Calculated properties

Crystal & Symmetry & System & experiment & Theory & Remark & Theoretical band-gap energy [eV] \\
\hline
Ag1 Au3 La2 & Pmm2, No. 25 & keeping the La$_2$Au$_3$Cu lattice & - & DFT (PBEsol) & - & 0.00 \\
In3AlN2P2 & Amm2 & - & - & DFT (r2SCAN) & - & 0.00 \\
RhPt2Cu & Pmmm & - & - & hybrid DFT (HSE06) & - & 0.00 \\
Nb2CuAg3 & P-6m2 & - & - & DFT (PBEsol) & - & 0.00 \\
Ge5 Pb3 & Amm2, No. 38 & biaxially strained by +2.25% in the (010) plane, cell otherwise fixed & - & HSEsol+SOC & - & 0.00 \\
Al4 Co1 Ir1 Ti4 & P$\bar{1}$, No. 2 & - & - & optB86b-vdW & - & 0.00 \\
C1 N4 Ta3 Zr2 & P3m1, No. 156 & - & - & DFT-LDA & - & 0.00 \\
Ge1 Sc2 & P6$_3$/mmc, No. 194 & - & - & DFT (PBEsol) & - & 0.00 \\
Ba2 C3 Cd1 N6 & C2/m, No. 12 & - & - & RS-DDH & - & 4.71 \\
wurtzite SiC & - & +2.4% axial strain in the [1$\bar{1}$00] direction & unstrained SiC (2H, P63mc): band gap = 3.2 eV & GFN1-xTB (tight binding) & - & 2.71 \\
Cd3 Hg2 Se5 & R3m, No. 160 & - & - & HSE12 & - & 0.96 \\
Al4 Fe1 Ni3 & P4/mmm, No. 123 & - & - & PBEsol+DMFT & - & 0.00 \\
Br6 In2 La1 Rb1 & R3, No. 146 & - & - & evGW@r2SCAN & - & 5.93 \\
Al1 As2 Ga3 P2 & R3m, No. 160 & - & - & RS-DDH & - & 1.86 \\
Al3 Ti2 & C2/m, No. 12 & - & - & HISS & - & 0.00 \\
Hf2 Se6 Sn1 & P$\bar{3}$m1, No. 164 & biaxially strained by +1.5% in the (0001) plane, cell otherwise fixed & - & r2SCAN+D3(BJ) & - & 0.77 \\
Bi2 K4 Zn1 & R$\bar{3}$m, No. 166 & - & - & hybrid DFT (HSE06) & - & 0.96 \\
SnGe6S3Te4 & Cm & - & - & SCAN+rVV10 & - & 0.20 \\
Co2 Gd2 Ge3 Si3 & C2, No. 5 & - & - & hybrid DFT (HSE06) & - & 0.00 \\
Be1 Se2 Zn1 & I$\bar{4}$2d, No. 122 & [110], [001] shear strain component = +3% & - & DFT (r2SCAN) & - & 3.05 \\
In2 P5 Sc3 & C2/m, No. 12 & - & - & HSE12s & - & 0.00 \\
Pt4 S2 Se5 Te1 & P3m1, No. 156 & +1% (0001) biaxial strain & - & HSE06+D3(BJ) & doubtful: it relaxed to a cell whose proportions differ from the given one's by over 8% & 0.00 \\
Re1 Ta2 V3 & R$\bar{3}$m, No. 166 & - & - & DFT (r2SCAN) & - & 0.00 \\
Ag1 I6 Na2 Y1 & R3, No. 146 & - & - & r2SCANh & - & 4.09 \\